Calculated properties

Compound & System & Functional & Remark & net number of Al atoms deposited per unit area per cycle at 200 °C [atoms/nm²] & net number of Ni atoms deposited per unit area per cycle at 200 °C [atoms/nm²] \\
\hline
thermal ALD of Ni2Al3 on Al-terminated Ni2Al3(10-11) from Ni(CH2CHCH2)Cp, then Al(N(CH3)2)3, then H2 & doses: 10 Pa for 2 s then 100 Pa for 10 s then 100 Pa for 10 s, with 5 s purges & a mean-field microkinetic model on rev-vdW-DF2 (worse than guessing on published processes) & this model missed its lab check; growth from the precursor alone may be false; the model has no sink for the precursor's carbon, so any that stays limits growth; no growth of Ni2Al3, with solid C favoured; that may be false, as this functional puts deposition too far uphill & 0.00 & 0.013 \\